Within LAK ΔSCF on r²SCAN geometries, a Zn atom (neighbours O at 1.98, 1.99 and 2.00 Å; H at 1.60 Å; nearest metal Zn at 2.77 Å; 1.6 Å from the defect) at an O vacancy holding two H (charge 0; as two H on metals; the missing O was bonded to 1 Ga and 2 Zn; nearest metals Ga at 1.9 Å, Zn at 1.9 Å, Zn at 2.1 Å, Zn at 3.1 Å and Ga at 3.3 Å) in non-crystalline In–Ga–Zn oxide with [In]:[Ga]:[Zn] = 1:1:2 (remark: not checked against measurements; a learned potential made the glass) is found to have a ΔEB(Zn 2p) with respect to the pristine-film Zn average of 0.03 eV.